DFT results

[PBE] Hf₂N₄NbTi (space group Pmn2₁), Na-for-Hf substitution (Na_Hf) (site 2 of 2), 12.5% Na-doped: density of states N(E) averaged over approximately E_F ± 0.4 eV = 0.289 states/eV per atom
[PBE] CdPt₂Sn (space group P6̄m2), neutral Sn-on-Cd antisite defect (Sn_Cd), 32-site supercell: density of states N(E) averaged over approximately E_F ± 0.4 eV = 0.362 states/eV per atom
[PBE+D3(BJ)] Sn2SiGe3 (space group P3m1), neutral Sn interstitial, 24-atom cell: density of states N(E) averaged over approximately E_F ± 0.4 eV = 0.184 states/eV per atom
[PBEsol] B₂CoMn (space group Pmc2₁): density of states N(E) averaged over approximately E_F ± 0.4 eV = 0.668 states/eV per atom, spin polarization around the Fermi energy = -33.58 %, maximum atom-resolved spin moment = 1.491 μ_B, mixing energy relative to CoB and MnB in the Pnma structure = 53.97 meV atom⁻¹
[r2SCAN] Al₂CuNi (space group Cm), Fe-for-Cu substitution (Fe_Cu), 25% Fe-doped: density of states N(E) averaged over approximately E_F ± 0.4 eV = 0.297 states/eV per atom, spin polarization around the Fermi energy = -16.52 %, net spin magnetic moment per cell = 1.72 μ_B, maximum atom-resolved spin moment = 1.944 μ_B
[PBEsol] Co₃PdSi₄ (space group R3), neutral Pd-on-Si antisite defect (Pd_Si) (next to 6 Co, 1 Pd and 6 Si), 32-site supercell (remark: doubtful: the average over energy may be far from the value at the Fermi level itself, and can even change the other way): density of states N(E) averaged over approximately E_F ± 0.4 eV = 0.371 states/eV per atom
[PBEsol] Ti2Mo2C3 (space group R3m): density of states N(E) averaged over approximately E_F ± 0.4 eV = 0.503 states/eV per atom
[r2SCAN] LaTe₃, neutral vacancy on the La sublattice (V_La) in a sheet, 32-site supercell: density of states N(E) averaged over approximately E_F ± 0.4 eV = 0.759 states/eV per atom
[GFN1-xTB (tight binding)] TiMoSSe3 (space group P3m1) (remark: doubtful: it relaxed to a cell whose proportions differ from the given one's by over 8%): density of states N(E) averaged over approximately E_F ± 0.4 eV = 0.513 states/eV per atom
[LDA] CuGaAl4O8 (space group F-43m): density of states N(E) averaged over approximately E_F ± 0.4 eV = 0.055 states/eV per atom
[PBEsol] As₂Zr (space group Pnma): density of states N(E) averaged over approximately E_F ± 0.4 eV = 0.182 states/eV per atom
[r2SCAN] HfTaAlC (space group P-3m1), O substituting for C (next to 6 Ta), 1 in 8: density of states N(E) averaged over approximately E_F ± 0.4 eV = 0.335 states/eV per atom
[GFN1-xTB (tight binding)] Mo₂NbS₈W (space group P6̄m2): density of states N(E) averaged over approximately E_F ± 0.4 eV = 0.245 states/eV per atom
[LDA (VWN)] Ru2CoNiAl4 (space group Cmmm), Ir substituting for Ru, 25% Ir: density of states N(E) averaged over approximately E_F ± 0.4 eV = 0.435 states/eV per atom
[LDA] CN₂Ti₂Zr (space group I4mm), B-for-N substitution (B_N) (next to 2 Ti and 4 Zr), on 1 of 10 sublattice sites: density of states N(E) averaged over approximately E_F ± 0.4 eV = 0.334 states/eV per atom
[LDA] Al₂C₂Hf₃W (space group P3m1), neutral W interstitial (Wᵢ), 32-site supercell: density of states N(E) averaged over approximately E_F ± 0.4 eV = 0.424 states/eV per atom